## fluorite-type TiH2
DFT (r2SCAN) results
cohesive energy E_coh: 3.66 eV/atom
observed: TiH2 (phase not stated): cohesive energy 3.59 eV per atom

## zircon-type VGdO4
vdW-DF3-opt2 results
formation enthalpy: -3.20 eV/atom

## C15 Cr2Zr (Fd-3m, #227)
r2SCAN+rVV10 results
isotropic shear modulus: 58.9 GPa
polycrystalline elastic modulus E: 139 GPa
Poisson coefficient ν in the isotropic approximation: 0.184

## NdVO4 (I41/amd)
revPBE+D3 results
formation enthalpy: -2.89 eV/atom